First-principles data

V6CoAs in Pm-3 / DFT-r2SCAN / real permittivity ε′ at 633 nm: -6.8 / imaginary dielectric function ε_2(633 nm): 32
In5Te3 in Cmcm / r2SCAN+rVV10 / real permittivity ε′ at 633 nm: 4.2 / imaginary dielectric function ε_2(633 nm): 32
La3Cu4Al4 in I-43m / DFT-r2SCAN / real permittivity ε′ at 633 nm: 2.5 / imaginary dielectric function ε_2(633 nm): 24
TiZnGa2 in P4/mmm / DFT-r2SCAN / real permittivity ε′ at 633 nm: 13 / imaginary dielectric function ε_2(633 nm): 22
L21 Co2FeSi / DFT-r2SCAN / real permittivity ε′ at 633 nm: 25 / imaginary dielectric function ε_2(633 nm): 19
S3 Si1 Te4 Y8 in R-3m / r2SCAN+rVV10 / real permittivity ε′ at 633 nm: 0.19 / imaginary dielectric function ε_2(633 nm): 11
Sc2 Zn6 Zr1 in P6/mmm / DFT-r2SCAN / real permittivity ε′ at 633 nm: -4.4 / imaginary dielectric function ε_2(633 nm): 13
Pd7 Y1 Zn5 in Imm2 / DFT-r2SCAN / real permittivity ε′ at 633 nm: -5.0 / imaginary dielectric function ε_2(633 nm): 18
In1 Pt1 Y2 in P4/mmm / DFT-r2SCAN / real permittivity ε′ at 633 nm: -1.1 / imaginary dielectric function ε_2(633 nm): 17
Hf3SiC in Cmcm / DFT-r2SCAN / real permittivity ε′ at 633 nm: 4.6 / imaginary dielectric function ε_2(633 nm): 14
La1 Pd1 Sn2 in Cmcm / DFT-r2SCAN / real permittivity ε′ at 633 nm: 0.48 / imaginary dielectric function ε_2(633 nm): 16
Ag1 Al2 Sc4 Zn1 in R-3m / DFT-r2SCAN / real permittivity ε′ at 633 nm: -0.90 / imaginary dielectric function ε_2(633 nm): 19
D022 TaPd3 in I4/mmm / DFT-r2SCAN / real permittivity ε′ at 633 nm: 17 / imaginary dielectric function ε_2(633 nm): 25
Ca3Ag9Ga2 in Immm / DFT-r2SCAN / real permittivity ε′ at 633 nm: -17 / imaginary dielectric function ε_2(633 nm): 11
Ag2 Ga1 Mg5 in Pbam / DFT-r2SCAN / real permittivity ε′ at 633 nm: -27 / imaginary dielectric function ε_2(633 nm): 21
Cu3 La3 Zn1 in Cmcm / DFT-r2SCAN / real permittivity ε′ at 633 nm: -12 / imaginary dielectric function ε_2(633 nm): 18
Al1 Ge1 Ta6 in Pm-3 / DFT-r2SCAN / real permittivity ε′ at 633 nm: 3.6 / imaginary dielectric function ε_2(633 nm): 26
SrIrAl9 in P63/mmc / DFT-r2SCAN / real permittivity ε′ at 633 nm: -2.7 / imaginary dielectric function ε_2(633 nm): 32
FeB-type YPt in Pnma / DFT-r2SCAN / real permittivity ε′ at 633 nm: 2.2 / imaginary dielectric function ε_2(633 nm): 12
Ca2 Ge1 Rh1 Sn1 in C2/m / DFT-r2SCAN / real permittivity ε′ at 633 nm: 3.2 / imaginary dielectric function ε_2(633 nm): 19
Au4 Ti1 Zn5 in P4/mmm / DFT-r2SCAN / real permittivity ε′ at 633 nm: -9.7 / imaginary dielectric function ε_2(633 nm): 18
As4 La2 Y1 Zr1 in P2/m / r2SCAN+rVV10 / real permittivity ε′ at 633 nm: 11 / imaginary dielectric function ε_2(633 nm): 11
Co1 Mg1 Zn2 in I4/mmm / DFT-r2SCAN / real permittivity ε′ at 633 nm: 8.5 / imaginary dielectric function ε_2(633 nm): 27
Pt3 Rh1 Sr2 in R-3m / DFT-r2SCAN / real permittivity ε′ at 633 nm: -9.3 / imaginary dielectric function ε_2(633 nm): 19